Computed values

Compound & Space group & Theory & Remark & net spin moment [μB per atom] \\
\hline
AuI & P-6m2, hexagonal & r²SCAN & - & 0.00 \\
vacancy-ordered double perovskite HfCs$_2$Cl$_6$ & - & r2SCAN+rVV10 & - & 0.00 \\
V$_2$SrO$_6$ & Pnma, orthorhombic & r2SCAN+rVV10 & - & 0.00 \\
PdBr$_2$ & P2$_1$/c, monoclinic & rev-vdW-DF2 & - & 0.00 \\
Zr2Se3 & C2/c & r²SCAN & - & 0.00 \\
ZnCu$_4$Zr$_3$ & Im-3m, cubic & r²SCAN & the magnetic order is undecided & 0.06 \\
Li2PdSn & F-43m & r²SCAN & - & 0.00 \\
Li2PbS2 & P-3m1 & r2SCAN+rVV10 & - & 0.00 \\
Ga$_2$Ca$_3$N$_4$ & Pnnm, orthorhombic & r²SCAN & - & 0.00 \\
AuLi$_3$S$_2$ & Ibam, orthorhombic & HSE & - & 0.00 \\
BeTiZr$_2$N & Cmcm, orthorhombic & r2SCAN+rVV10 & - & 0.00 \\
Cs4BaAs2 & P42/mcm & r2SCAN+rVV10 & - & 0.00 \\